Ti on Ga's site near the interface of amorphous Al2O3 on amorphous InGa3Zn2O8, 0.4 Å into the amorphous InGa3Zn2O8 from interface 1, at a site bonded to 4 O by HISS (remark: one site in one model; shallow levels aren't counted) => only stable charge state within the gap of amorphous InGa3Zn2O8 1 e